formula, space group, case, theory, result, lab value
tetragonal Be2ZrF8, I-4, -, r²SCAN, density 3.81 g/cm3; cohesive energy 5.52 eV atom⁻¹, -
hexagonal CaPt, P6_3/mmc, -, r²SCAN, density 8.11 g/cm3; energy above the convex hull of competing phases -11 meV per atom; cohesive energy 4.85 eV atom⁻¹; total density of states (TDOS) at E_F 0.31 per eV per atom, -
tetragonal Y2MgGa2, P4/mbm, -, PBE, density 4.83 g/cm3; energy above the convex hull of competing phases 8 meV per atom; cohesive energy 3.60 eV atom⁻¹; total density of states (TDOS) at E_F 0.66 per eV per atom, -
tetragonal Li2BaSnSe4, I-42m, -, r²SCAN+rVV10, density 4.53 g/cm3; energy above the convex hull of competing phases -35 meV per atom; cohesive energy 3.82 eV atom⁻¹, -
monoclinic La2IO6Cl, P2_1/c, -, r²SCAN, density 5.36 g/cm3; energy above the convex hull of competing phases 9 meV per atom; cohesive energy 4.92 eV atom⁻¹, -
rhombohedral Pd3S8, R-3, -, r²SCAN, density 4.74 g/cm3; energy above the convex hull of competing phases 57 meV per atom; cohesive energy 3.49 eV atom⁻¹; total density of states (TDOS) at E_F 0.39 per eV per atom, -
La2Hf3O9, Pmma, -, r²SCAN, density 7.92 g/cm3; cohesive energy 7.53 eV atom⁻¹, -
tetragonal NaMg5As, P4/nmm, -, r²SCAN+rVV10, density 2.30 g/cm3; energy above the convex hull of competing phases 85 meV per atom; cohesive energy 2.15 eV atom⁻¹; total density of states (TDOS) at E_F 0.37 per eV per atom, -
cubic LaPd3S4, Pm-3n, -, r²SCAN, density 6.28 g/cm3; energy above the convex hull of competing phases -40 meV per atom; cohesive energy 4.63 eV atom⁻¹; total density of states (TDOS) at E_F 0.44 per eV per atom, -
cubic Yb3LuPd4, Im-3m, -, r²SCAN, density 11.35 g/cm3; energy above the convex hull of competing phases 17 meV per atom; cohesive energy 4.20 eV atom⁻¹; total density of states (TDOS) at E_F 1.62 per eV per atom, -
Tl3BiSnSe4, P3m1, -, r²SCAN, density 7.61 g/cm3; energy above the convex hull of competing phases 31 meV per atom; cohesive energy 2.88 eV atom⁻¹; total density of states (TDOS) at E_F 0.01 per eV per atom, -
Lu4Pt3, P4/mmm, -, r²SCAN, density 13.77 g/cm3; energy above the convex hull of competing phases 91 meV per atom; cohesive energy 6.06 eV atom⁻¹; total density of states (TDOS) at E_F 0.75 per eV per atom, -
tetragonal Zr4CN3, P4/mmm, NSP calculation, r²SCAN, density 7.06 g/cm3; cohesive energy 7.32 eV atom⁻¹; total density of states (TDOS) at E_F 0.297 per eV per atom, -
Mg3Ni2AuH3, Pmmm, -, PBE, density 6.37 g/cm3; energy above the convex hull of competing phases 30 meV per atom; cohesive energy 2.94 eV atom⁻¹; total density of states (TDOS) at E_F 0.24 per eV per atom, -
hexagonal potassium calcium fluorocarbonate, P-6m2, -, r²SCAN, density 2.64 g/cm3; energy above the convex hull of competing phases 0 meV per atom; cohesive energy 5.47 eV atom⁻¹, -
monoclinic TlBaScBr6, P2_1, -, r²SCAN+rVV10, density 4.96 g/cm3; cohesive energy 3.91 eV atom⁻¹, -
monoclinic Hf5N4Se4, P2/m, -, r²SCAN+rVV10, density 9.43 g/cm3; energy above the convex hull of competing phases 65 meV per atom; cohesive energy 6.67 eV atom⁻¹, -
PbSnCl2, R-3m, -, r²SCAN+rVV10, density 3.93 g/cm3; energy above the convex hull of competing phases 518 meV per atom; cohesive energy 2.88 eV atom⁻¹; total density of states (TDOS) at E_F 0.07 per eV per atom, -
Cu2ZnGeSe4, I-4, -, r²SCAN+rVV10, density 5.62 g/cm3; energy above the convex hull of competing phases 3 meV per atom; cohesive energy 3.53 eV atom⁻¹, Cu2ZnGeSe4 (tetragonal): density = 5.52 g/cm³ (calculated from X-ray cell)
cubic Li3NbS4, P-43m, -, r²SCAN, density 1.80 g/cm3; energy above the convex hull of competing phases 50 meV per atom; cohesive energy 4.18 eV atom⁻¹, "Li3NbS4 (rock salt): density = 2.92 g/cm³ (powder, mechanochemically prepared, may contain amorphous phase, gas pycnometry)"
Be2BN, P-3m1, -, r²SCAN, density 2.62 g/cm3; energy above the convex hull of competing phases 328 meV per atom; cohesive energy 5.10 eV atom⁻¹; total density of states (TDOS) at E_F 0.09 per eV per atom, -
tetragonal BaBeCl4, I4_1/a, -, r²SCAN, density 3.11 g/cm3; energy above the convex hull of competing phases 30 meV per atom; cohesive energy 4.12 eV atom⁻¹, -
K2TiH6, P-62m, -, r²SCAN+rVV10, density 2.17 g/cm3; energy above the convex hull of competing phases -9 meV per atom; cohesive energy 2.65 eV atom⁻¹, -
triclinic Hf3HF11, P1, -, r²SCAN, density 6.91 g/cm3; energy above the convex hull of competing phases 32 meV per atom; cohesive energy 5.80 eV atom⁻¹, -
orthorhombic LiMgIr2, Imm2, -, r²SCAN, density 12.31 g/cm3; cohesive energy 4.64 eV atom⁻¹; total density of states (TDOS) at E_F 0.63 per eV per atom, -
tetragonal Cs4PtH4, I4/mmm, -, r²SCAN+rVV10, density 4.87 g/cm3; energy above the convex hull of competing phases 26 meV per atom; cohesive energy 2.41 eV atom⁻¹, -
triclinic As8O11, P1, -, r²SCAN, density 4.00 g/cm3; energy above the convex hull of competing phases 36 meV per atom; cohesive energy 4.04 eV atom⁻¹, -
orthorhombic CaMg4Pd, Pmma, -, r²SCAN, density 2.87 g/cm3; energy above the convex hull of competing phases 11 meV per atom; cohesive energy 2.50 eV atom⁻¹; total density of states (TDOS) at E_F 0.48 per eV per atom, -
orthorhombic KInBr2, Cmcm, -, optB86b-vdW, density 3.86 g/cm3, -
LiCoSeS, P3m1, -, r²SCAN, density 4.76 g/cm3; energy above the convex hull of competing phases 32 meV per atom; cohesive energy 3.75 eV atom⁻¹, -
hexagonal KLiTe, P-6m2, -, r²SCAN+rVV10, density 3.07 g/cm3; energy above the convex hull of competing phases 75 meV per atom; cohesive energy 2.87 eV atom⁻¹, -
LiTlCdS2, R3m, -, r²SCAN, density 5.56 g/cm3, -